Simulation summary

WC gives MgZn3S3Te in No. 6 (remark: doubtful: it includes the strain energy of another functional's geometry) a formation energy of -0.84 eV per atom.

DFT (LDA) predicts that the (010) surface of Ta2SnO6 in C2/m (7.7 Å film) has an electron affinity of 3.44 eV.

HISS predicts that the (101) Fe2Al surface in No. 139 (slab thickness = 13.6 Å) has a magnetic moment of 1.86 μB per atom.

r²SCAN+SOC predicts that La5As4Bi in I4/mmm has a density of states within about 0.2 eV of the Fermi level of 0.073 states/eV per atom.

DFT-HSE06 predicts that an indium-for-mercury substitution in Sr2HgO2Br2 in No. 12 (1 out of 4) has a lattice constant a of 12.16 Å, a lattice constant b of 4.046 Å, a lattice constant c of 8.117 Å, a mean distance from the doped site to its 2 nearest neighbours of 2.116 Å and a change in volume per atom of 0.884 %.

DFT-r2SCAN predicts that InAl2GaAs2Sb2 in No. 8 has a volume of 27.3 Å³ per atom.

DFT-PBEsol gives the (001) L-Mg2NF surface (slab thickness = 7.5 Å) an ionization energy of 4.10 eV.

HSE12s predicts that the (100) CsK2Au2 surface in No. 36 (slab thickness = 10.3 Å) has a work function of 2.13 eV.

MACE-MPA-0 (machine-learned potential) gives AuTaS3 in No. 63 a shear modulus (Hill average) of 29.73 GPa, a Young's modulus (Hill average) of 79.78 GPa, a highest zone-centre vibration of the computed cell of 371.8 cm⁻¹, a Poisson's ratio (Hill average) of 0.342, a longitudinal speed of sound in a polycrystal of 3.860 km/s and a transverse speed of sound in a polycrystal of 1.892 km/s.

DFT-r2SCAN predicts that Ta3V3Si2Ge in No. 174 has a Poisson's ratio (Hill average) of 0.253, a longitudinal speed of sound in a polycrystal of 5.947 km/s, a transverse speed of sound in a polycrystal of 3.420 km/s and an elastic Debye temperature of 459.7 K.

HISS predicts that the (100) Al6PAs5 surface in No. 5 (slab thickness = 6.0 Å) has an ionization energy of 6.19 eV.

DFT-PBEsol predicts that Ti4MnCo in No. 10 has a density of states within about 0.4 eV of the Fermi level of 1.252 states/eV per atom.

DFT-r2SCAN gives Ba3La3AsP2Se3 in No. 8 (remark: doubtful) an electron effective mass of 0.38 electron masses.

MS0 predicts that the (100) KNaLaNbO5 surface in No. 129 (slab thickness = 8.6 Å) has an ionization energy of 4.23 eV.

DFT-r2SCAN gives Zr3RhGa5 in No. 157 a density of states within about 0.4 eV of the Fermi level of 0.385 states/eV per atom.

PET-OMat-S (machine-learned potential) gives a neutral scandium vacancy defect (14-fold site) in Sc5Ge2Te2 in No. 64 (36-site supercell, all Δμ = 0 relative to the elemental phases) a formation energy of 1.33 eV.